{"formula": "YPdAgSi₂", "sg": "I4̄m2, No. 119", "xc": "r²SCAN", "average Bader volume per Y atom [Å3]": 15.5, "average Bader volume per Pd atom [Å3]": 19.5, "average Bader volume per Ag atom [Å3]": 18.2, "average Bader volume per Si atom [Å3]": 17.3}
{"formula": "SrLa₇Cu₄Sn₄O₂₄", "sg": "Pm, No. 6", "xc": "r²SCAN", "per-atom electron population of the occupied Sn(5s) states": 0.6, "occupied Sn 5s band center relative to the Fermi level [eV]": -7.25, "per-atom electron population of the occupied Sn(5p) states": 0.9, "occupied Sn 5p band center relative to the Fermi level [eV]": -4.63, "per-atom electron population of the occupied O(2p) states": 5.0, "occupied O 2p band center relative to the Fermi level [eV]": -2.91}
{"formula": "Cs₂ZnP₂Se₆", "sg": "P1̄, No. 2", "xc": "r2SCAN+rVV10", "per-atom electron population of the occupied Cs(5p) states": 6.0, "Cs 5p-band center vs. VBM (occupied states) [eV]": -7.74, "per-atom electron population of the occupied Zn(3d) states": 10, "Zn 3d-band center vs. VBM (occupied states) [eV]": -6.38, "per-atom electron population of the occupied P(3p) states": 3.0, "per-atom electron population of the occupied Se(4p) states": 4.7}
{"formula": "Ca2Rh3Al", "sg": "R-3m", "xc": "r²SCAN", "absorption cross section per particle volume (C_abs/V) for a small sphere immersed in water, 400 to 700 nm [μm²/μm³]": 20, "absorption cross section per particle volume (C_abs/V) for a small sphere immersed in water, 700 to 1350 nm [μm²/μm³]": 5.1}